ωB97M-V/C-PCM//B3LYP-D4 run on the aqueous cleavage of the Si-O bond of Si(CH3)3-OSi(OH)3 (a cluster model of a silylated oxide or low-k film) by NH2O⁻, 3 further explicit waters, etchant at 1 mol/L, associative path (remark: this method missed its lab check; the change with temperature is unreliable) finished: base-10 logarithm of the per-bond Eyring rate in s⁻¹ at 80 °C and an etchant concentration of 1 mol L⁻¹ = -2.7
PBE0-D3(BJ)//ωB97X-D3(BJ) run on the gas-phase dissociation SnF4(thf) → SnF3(thf) + F, thf: tetrahydrofuran (remark: not checked against measurements) finished: bond dissociation energy at 0 K = 4.63 eV
rev-vdW-DF2 run on O substituting for one Ni atom 1.7 Å beneath the (100) surface of ferromagnetic Ni, O relaxes off the site finished: signed vertical distance of O above the clean slab's top atoms = 0.71 Å, deviation of the oxygen atom from the regular lattice position = 2.40 Å, d_min(O–Ni) = 1.90 Å, Bader effective charge of O = -0.92 e, change in the slab's magnetic moment = -0.9 μB, largest shift in a host atom's position = 0.05 Å
DFT-HSE06 run on AsGa, C_i, charge +1, spin 1/2, about C2v symmetry, nucleus: C with 1 Ga at 1.90 Å and 2 As at 1.92 Å, part of the defect and with the most spin finished: isotropic ¹³C hyperfine coupling constant = 105 MHz, dipolar part of the ¹³C hyperfine interaction, (A∥ − A_iso)/2 = 61.1 MHz, integrated spin magnetization in the atom's Voronoi volume = 0.692 electrons, atomic s spin population ρ_s (PAW sphere) = 0.027 electrons, net p-electron spin within the atom's projector augmented-wave sphere = 0.348 electrons
DFT-r2SCAN run on (Al2Ga)≡N• dangling bond near the Si3N4/polar Al0.25Ga0.75N interfaces, 0.8 Å into the Al0.25Ga0.75N from interface 2, the N face, (000-1), of Al0.25Ga0.75N against Si3N4, total charge 0, reaction: N-H + H′2 → N-H′ + HH′ (remark: one path at one site in one model; an end point may not be fully relaxed; more than one step, with one saddle converged; the path dips below its end; only H's modes are counted; not checked against measurements) finished: ZPE correction to the forward barrier (H) = -0.151 eV, zero-point energy correction to the forward activation energy, with deuterium = -0.107 eV, change in reverse barrier height due to zero-point energy, H case = -0.151 eV, change in reverse barrier height due to zero-point energy, D case = -0.107 eV, zero-point energy correction to the reaction energy, with hydrogen = 0.000 eV, ZPE correction to ΔE_rxn with D in place of H = 0.000 eV
binary-encounter-Bethe (BEB) theory on Hartree-Fock orbitals with an ωB97M-V threshold run on gaseous Rh(CO)2(NO), name: dicarbonyl(nitrosyl)rhodium (remark: not checked against measurements; Hartree-Fock's electronic state may differ from DFT's) finished: total cross section for ionization by electron impact at 10 eV = 0.179 Å², total cross section for ionization by electron impact at 12 eV = 0.696 Å², total cross section for ionization by electron impact at 15 eV = 1.81 Å², total cross section for ionization by electron impact at 20 eV = 3.63 Å², total cross section for ionization by electron impact at 30 eV = 7.46 Å², total cross section for ionization by electron impact at 50 eV = 11.2 Å²
r2SCAN+rVV10 run on polar Pca2₁ phase of HfO2 with 6.25 cat.% Al and 6.25 cat.% Nb, stress-free, one quasi-random Hf28Al2Nb2O64 cell, uniform polarization reversal with the polar and spacer layers swapping roles (remark: not checked against measurements) finished: ferroelectric switching energy barrier = 50.9 meV per formula unit, energy of the switched state referenced to the as-built state, dopants staying on the same sites = 9.8 meV per formula unit, spontaneous polarisation along c, taken as half the switched charge = 49.2 μC/cm2
ωB97M(2) with measured sublimation enthalpies run on reaction MoOCl4(g) + CO(g) → Mo(s) + CO2(g) + 2 Cl2(g) (remark: the same calculation in ωB97M-V missed its lab check) finished: Δ_rH(298 K) = 3.15 eV
RPBE//r2SCAN+rVV10 run on otherwise clean AlN(11-20), reaction NH2* → NH* + H* (decomposition of an adsorbed fragment; the group's H moves to a surface N atom that is three or more bonds from its site, and its N atom bonds to a surface Al atom that is two bonds from its site) at two bonded surface atoms (Al-NH2 and N-H), 1.07 nm² cell (remark: not checked against measurements) finished: reaction energy = 1.60 eV
RPBE//rev-vdW-DF2 run on reaction C2H2* → 2 CH* on Mo/N-terminated β-Mo2N(001) finished: activation barrier relative to the adsorbed reactant = 1.45 eV, energy of the activated complex relative to the reactant in the gas phase = -0.46 eV
harmonic transition-state theory on optB88-vdW//rev-vdW-DF2 run on CCCC* → CCC* + C* on the Ni-terminated δ-Ni2Si(100) surface (b < a < c) (remark: the same calculation in rev-vdW-DF2 missed its lab check on barriers) finished: lg(k_fwd/s⁻¹) at 200 °C = -8.8, lg(k_fwd/s⁻¹) at 300 °C = -5.0, lg(k_fwd/s⁻¹) at 400 °C = -2.4, log10 of the reverse reaction rate per site in s⁻¹ at unit coverages and 300 °C = 3.4
transition-state theory on HSE06-D3(BJ)//r2SCAN+rVV10 run on model native oxide of Cu: Cu2O(100), bridging OH coverage 5.6 per nm², H2 adsorbed on a full inhibitor layer of acetic acid (bound by AcOH + OH* → C2H3O2* + H2O; 5.6 per nm²), 1.43 nm² cell, gas at 10 Pa (remark: r2SCAN+rVV10 missed its lab check on layers' densities and losses; the reference surface relaxed to a lower form) finished: log₁₀ of the equilibrium fractional surface coverage of the undissociated molecule at 250 °C, reactions excluded = -8.3